DFT results

formula, space group, functional, remark, result
P-62m Pd2Si(10-10) on Pmmn Cu3Ge(001), -, r2SCAN+rVV10, -, work of separation per unit area 2.44 J/m²; shortest nearest-neighbor distance across the interface 2.33 Å; ΔΦ (Pd₂Si relative to Cu₃Ge) 0.156 eV
rutile-type GeO₂(100)–Pt(001) interface, -, r2SCAN+rVV10 with HSE06 band edges, -, φBn 0.0305 eV
Fd-3m TiW(110) [bcc (110)] on Pm-3m HfRu(110), -, r2SCAN+rVV10, -, work of separation per unit area 5.44 J/m²; shortest nearest-neighbor distance across the interface 2.67 Å; ΔΦ (TiW relative to HfRu) 0.154 eV
face-centered cubic Al(100)/cubic ScNiBi(100) stack, -, r2SCAN+rVV10, this method failed a lab check: work of separation, work of separation per unit area 2.25 J/m²
monoclinic Ni₃Sn₄(100)/cubic GaP(110) stack, -, r2SCAN+rVV10, this method failed a lab check: work of separation, work of separation per unit area 2.08 J/m²
PtS₂/ZrS₂ van der Waals heterostructure, -, r2SCAN+rVV10 with HSE06 band edges, this method failed a lab check: barrier for holes, band offset VBM(ZrS₂) − VBM(PtS₂) -0.0711 eV
orthorhombic Sb₂Se₃(101)/monoclinic Cu₂GeSe₃(010) stack, -, r2SCAN+rVV10, -, work of separation per unit area 0.265 J/m²; shortest nearest-neighbor distance across the interface 2.48 Å; interface dipole -0.285 eV
Zn₄SeS₃, "R3m, #160", "r2SCAN, without spin-orbit coupling, at 300 K", -, "electron effective mass for density of states calculations 0.18 m_e; m*_DOS,h 2.08 m_e"
Fm-3m Pb(100) on Cmce BaB2Se6(001), -, r2SCAN+rVV10, -, shortest nearest-neighbor distance across the interface 3.40 Å; interface dipole -0.283 eV
In0.0625Ga0.9375As/AlAs0.75Sb0.25 on AlAs0.9375P0.0625(110), -, HSE06+SOC, -, band offset CBM(AlAs₀.₇₅Sb₀.₂₅) − CBM(In₀.₀₆₂₅Ga₀.₉₃₇₅As) -0.0242 eV; band offset VBM(In₀.₀₆₂₅Ga₀.₉₃₇₅As) − VBM(AlAs₀.₇₅Sb₀.₂₅) 0.0920 eV; calculated Eg(In₀.₀₆₂₅Ga₀.₉₃₇₅As) 1.20 eV; calculated Eg(AlAs₀.₇₅Sb₀.₂₅) 1.27 eV
rhombohedral MoS₂(0001)/orthorhombic CdP₂(100) heterojunction, -, r2SCAN+rVV10 with HSE06 band edges, -, band offset VBM(MoS₂) − VBM(CdP₂) -0.495 eV; band offset CBM(MoS₂) − CBM(CdP₂) -1.20 eV
P21/m TaS3(10-1) on Fm-3m Al(100), -, r2SCAN+rVV10, -, work of separation per unit area 0.648 J/m²; shortest nearest-neighbor distance across the interface 2.24 Å; ΔΦ (TaS₃ relative to Al) 0.566 eV
CdI2-type PdTe₂(0001)/trigonal MgBe₂N₂(101̄1) stack, -, r2SCAN+rVV10, this method failed a lab check: work of separation, work of separation per unit area 0.433 J/m²
"F-43m GaAs(110) on P63/m Si3N4(10-10), fit 2", -, r2SCAN+rVV10 with HSE06 band edges, -, band offset VBM(GaAs) − VBM(Si₃N₄) 1.15 eV; band offset CBM(GaAs) − CBM(Si₃N₄) -3.34 eV
PtSeTe/MoₓW₁₋ₓTe₂ (x = 0.25) van der Waals heterostructure, -, r2SCAN+rVV10, -, binding energy per unit area 15.7 meV/Å^2; interlayer distance d 3.85 Å; interface dipole 0.0856 eV
trigonal V₆C₅, -, r2SCAN+rVV10, -, adhesion energy per unit area on Mg(0001) calculated with r2SCAN+rVV10 2.07 J/m²; interface energy with Mg(0001) (r2SCAN+rVV10) 0.96 J/m²; wetting ratio with the magnesium (0001) surface calculated using r2SCAN with the rVV10 van der Waals correction 1.464